formula; symmetry; case; functional; remark; result
AlPdPtMg; F-43m; -; DFT-r2SCAN; -; calculated band gap 0.00 eV
AlFrPo2; C2/c; -; DFT-PBEsol; -; bulk modulus 12 GPa
Pd2RuTa; P4/mmm; Ni_{Ru} defect, 1 out of 8; DFT-HSE06; doubtful: it includes the strain energy of another functional's geometry; substitution energy -0.27 eV
In2PtSc; I4/mmm; (1 0 0)-oriented surface, 6.7 Å thick; DFT-PBEsol; doubtful; density of states within about 0.2 eV of the Fermi level 0.750 states/eV per atom
ZnCoMn2; F-43m; (1 1 0)-oriented surface, 4.0 Å thick; DFT-PBEsol; -; largest spin moment on one atom 3.817 μB
PbBa2F6; Immm; (0 0 1)-oriented surface, 12.8 Å thick; PBEsol+D3(BJ); -; electron affinity 0.69 eV
CdZnZr4Mg4; Cmmm; -; MACE-MPA-0 (machine-learned potential); -; bulk modulus 62 GPa
Ge2BiSb3Te8; Pm; -; r2SCAN+rVV10; -; formation energy -0.13 eV/atom